[DFT-PBEsol] hexagonal AsMnRu in P6̄2m, at p = 6 GPa: volume change = -2.954 %
[DFT-r2SCAN] hexagonal LaLuRu₆Si₄ in P6/mmm, at p = 4.5 GPa: volume change = -2.205 %
[DFT-r2SCAN] rhombohedral HfN₅Nb₂Zr₂ in R3m, at p = 4 GPa: volume change = -1.345 %
[DFT-PBE] rhombohedral Li₂MoO₆Zr in R3, at p = 7.5 GPa: volume change = -6.261 %
[DFT-PBEsol] tetragonal CuLaS₄Y in I4mm, at p = 20 GPa: volume change = -15.16 %
[DFT-PBE] InScAl2N4 in P3m1, at 9 GPa: volume change = -5.104 %
[DFT-PBEsol] tetragonal Al₂CoRu in P4/mmm, at p = 9 GPa: volume change = -3.971 %
[DFT-PBE] tetragonal Ge₂OTeZr₂ in P4mm, at p = 7.5 GPa: volume change = -6.300 %